Simulation summary

HSE06 hybrid DFT run on Cu2CrS4 (space group P-42m, #111), nanosheet, 2 layers (remark: doubtful: the run may have ended in a false, metastable or unconverged electronic or spin state) finished: ionization energy = 6.02 eV
GGA-PBEsol run on scandium oxyiodide, nanosheet finished: ionization energy = 5.69 eV
r2SCAN+rVV10+SOC run on CsScS2 (space group R3m), (11-20) surface, 17.2 Å film finished: ionization energy = 4.11 eV
rev-vdW-DF2 run on Pb2CdS3 (space group Imm2), (100) surface, 10.6 Å film finished: ionization energy = 4.65 eV
HLE16 run on RbKSe5 (space group Cm), (010) surface, 12.6 Å film (remark: doubtful: the cells may differ in a second way, such as a distortion that only some of them made, so their differences needn't come from the stated change) finished: ionization energy = 5.54 eV
AM05 run on ScInS2 (space group P63/mmc, #194), (11-20) surface plane, 3.7 Å film finished: ionization energy = 5.47 eV
vdW-DF2 run on CuCdAlS3 (space group Cm, #8), (010) surface plane, 3.8 Å film finished: ionization energy = 5.46 eV
GGA-PBEsol run on ZnInNO (space group Pmc21, #26), (010) surface plane, 17.4 Å film finished: ionization energy = 5.53 eV
r2SCAN meta-GGA run on calcium nitride (space group P-3m1, #164), (10-11) surface plane, 8.9 Å film finished: ionization energy = 2.48 eV
GGA-PBEsol run on Sr2AsI, (11-20) film, about 9 Å thick (on the ordered crystal's own axes) finished: ionization energy = 3.52 eV
MS0 run on PtSnS (space group Pca21, #29), (100) surface plane, 15.3 Å film finished: ionization energy = 4.77 eV
r2SCAN meta-GGA run on Pb2CdSTe2 (space group P-3m1, #164), (11-20) surface plane, 10.8 Å film finished: ionization energy = 4.90 eV